Within PBEsol, rock-salt LuBi (Fm-3m) is found to have a DOS within ~0.2 eV of EF of 0.153 states/eV per atom and an avg. Fermi velocity vF of 7.631 10⁵ m/s. Pt3Se4 (C2/m, monoclinic) was studied in optB88-vdW, where its DOS within ~0.2 eV of EF equals 0.419 states/eV per atom. SrCuO2 (Cmcm) (-1.2% uniaxial strain along [001]) was studied in PBEsol, where its DOS within ~0.2 eV of EF equals 0.171 states/eV per atom, its energy relative to the unstrained structure equals 1.330 meV/atom and its longitudinal stress in uniaxial tension (+) or compression (−) equals -2.329 GPa. Within LDA, CoPtNiSi3 (Pmm2, orthorhombic) (+1% equibiaxial strain in (100), other strain components zero) is found to have a DOS within ~0.2 eV of EF of 0.558 states/eV per atom. MoPd2 (Immm, orthorhombic) was studied in r2SCAN+D3(BJ), where its DOS within ~0.2 eV of EF equals 0.639 states/eV per atom and its avg. Fermi velocity vF equals 4.884 10⁵ m/s. In4BN4As (R3m) (at 1 GPa) was studied in LDA, where its DOS within ~0.2 eV of EF equals 0.190 states/eV per atom. ordered LaAs0.8Sb0.2 (I4/mmm, tetragonal) (+1.5% equibiaxial strain in (001), other strain components zero) was studied in SCAN, where its DOS within ~0.2 eV of EF equals 0.051 states/eV per atom. Within PBEsol+U, SmMn2Sn2 (I4/mmm, tetragonal) (remark: not the ground state) is found to have a DOS within ~0.2 eV of EF of 1.020 states/eV per atom, a spin polarisation near the Fermi level of -13.87 % and a largest local magnetic moment (spin contribution) of 5.664 Bohr magnetons. Within PBEsol, Sc5RhPd4 (P4/mmm) (+2% biaxial strain in the (100) plane) is found to have a DOS within ~0.2 eV of EF of 0.661 states/eV per atom and a half-trace of the in-plane stress tensor (compression negative) of 3.578 GPa. Within WC, CoRu2Sb (Fm-3m, cubic) (biaxially strained by +3% in the (111) plane) is found to have a DOS within ~0.2 eV of EF of 1.024 states/eV per atom, an avg. Fermi velocity vF of 2.143 10⁵ m/s, a spin polarisation near the Fermi level of -36.92 % and a largest local magnetic moment (spin contribution) of 1.836 Bohr magnetons. Cr8Ir (I4/mmm, tetragonal) was studied in PBEsol, where its DOS within ~0.2 eV of EF equals 1.034 states/eV per atom. Within LDA, Mo3CAs (Cmcm, orthorhombic) is found to have a DOS within ~0.2 eV of EF of 0.747 states/eV per atom. Sr2Pd4ZnSi3 (P-4m2, tetragonal) was studied in HSE06, where its DOS within ~0.2 eV of EF equals 0.411 states/eV per atom. Within PBEsol+SOC, Co2Ni3 (C2/m, monoclinic) is found to have a DOS within ~0.2 eV of EF of 1.162 states/eV per atom, a largest local magnetic moment (spin contribution) of 1.657 Bohr magnetons and a magnitude of the largest atomic orbital magnetic moment of 0.070 Bohr magnetons. ordered TiSbTe0.5Se0.5 (Imm2, orthorhombic) (P = 1.5 GPa) was studied in r2SCAN, where its DOS within ~0.2 eV of EF equals 0.191 states/eV per atom. Within PBEsol, Rh3Ni (P6_3/mmc, hexagonal) (P = 8 GPa) is found to have a DOS within ~0.2 eV of EF of 1.453 states/eV per atom, a spin polarisation near the Fermi level of -10.57 % and a largest local magnetic moment (spin contribution) of 0.838 Bohr magnetons. YGe2 (I4/mmm) was studied in MS2, where its DOS within ~0.2 eV of EF equals 0.657 states/eV per atom, its avg. Fermi velocity vF equals 5.109 10⁵ m/s and its energy relative to the AlB2-type phase equals 115.9 meV/atom. Within LDA, InLaPd2 (R-3m) is found to have a DOS within ~0.2 eV of EF of 0.543 states/eV per atom and an avg. Fermi velocity vF of 5.704 10⁵ m/s. Pd2Al (P63/mmc) (on the lattice of Pd2Pb) was studied in SCAN+rVV10, where its DOS within ~0.2 eV of EF equals 0.372 states/eV per atom. Within LAK, Sc4BiSe3 (Pmmm) (+1.2% uniaxial strain along [010]) is found to have a DOS within ~0.2 eV of EF of 0.562 states/eV per atom. Fe2Co2Si (R-3m) (on the lattice of Fe2Co2Al) was studied in HSE06, where its DOS within ~0.2 eV of EF equals 0.344 states/eV per atom, its spin polarisation near the Fermi level equals -30.99 % and its largest local magnetic moment (spin contribution) equals 3.030 Bohr magnetons. Ag (elemental silver) (Im-3m, cubic) ([001] axis strained by +3.6%, remaining dimensions unchanged) was studied in HSE12s, where its DOS within ~0.2 eV of EF equals 0.244 states/eV per atom and its avg. Fermi velocity vF equals 16.16 10⁵ m/s. NiCo6Ge (P-6m2, hexagonal) was studied in HISS (remark: doubtful: the run may have ended in a false, metastable or unconverged electronic or spin state), where its DOS within ~0.2 eV of EF equals 0.280 states/eV per atom, its spin polarisation near the Fermi level equals -26.21 % and its largest local magnetic moment (spin contribution) equals 1.950 Bohr magnetons. Ge3Si2C (P3m1, trigonal) (+4.5% [11-20]/[0001] shear strain) was studied in GFN1-xTB (tight binding), where its DOS within ~0.2 eV of EF equals 0.063 states/eV per atom, its energy relative to the unstrained structure equals 3.230 meV/atom and its shear stress equals 1.253 GPa. Within PBEsol, TaCu2 (I4/mmm, tetragonal) is found to have a DOS within ~0.2 eV of EF of 0.782 states/eV per atom, an avg. Fermi velocity vF of 5.480 10⁵ m/s, a Voigt–Reuss–Hill shear modulus of 56.29 GPa, a VRH Young's modulus of 153.2 GPa, a second-order elastic constant C11 of 232.7 GPa and a second-order elastic constant C12 of 160.6 GPa. SrAg6As2 (P4/mmm, tetragonal) was studied in LDA, where its DOS within ~0.2 eV of EF equals 0.330 states/eV per atom. Within PBEsol, Ag2Se3 (Immm, orthorhombic) is found to have a DOS within ~0.2 eV of EF of 0.364 states/eV per atom. ε-tungsten semicarbide ([0001] axis strained by +1.6%, remaining dimensions unchanged) was studied in HSE12s, where its DOS within ~0.2 eV of EF equals 0.493 states/eV per atom. TiMoReTe6 (Cm, monoclinic) was studied in optB88-vdW, where its DOS within ~0.2 eV of EF equals 0.303 states/eV per atom. LaBi (lanthanum bismuthide) (P4/mmm, tetragonal) (P = 1.5 GPa) was studied in PBEsol, where its DOS within ~0.2 eV of EF equals 0.481 states/eV per atom. Within HSE06, MnTeS2 (R-3m) (+2% biaxial strain in the (0001) plane) is found to have a DOS within ~0.2 eV of EF of 0.426 states/eV per atom, a spin polarisation near the Fermi level of 49.51 % and a largest local magnetic moment (spin contribution) of 3.874 Bohr magnetons. La2Cr2C3 (C2/m, monoclinic) was studied in LDA, where its DOS within ~0.2 eV of EF equals 0.682 states/eV per atom.